Compound & Case & Method & Shortest bond of Y (at its best place at the wall) [Å] & Bader charge of Y (at its best place at the wall) [e] & Shortest bond of Y (in its preferred domain) [Å] & Bader charge of Y (in its preferred domain) [e] \\
\hline
Y substituting for Hf paired with an O vacancy at the 180° domain wall on (110) in polar orthorhombic (Pca2₁) HfO$_{2}$ & with the tetragonal pattern reversed and the polar layers in register, charge +1, defect at (0, 0, 0) and (0.25, -0.25, 0.25) of the non-polar parent's cell, 3-fold O site, one defect per 73 Å² of wall & r²SCAN+rVV10 & 2.13 & 2.24 & 2.12 & 2.22 \\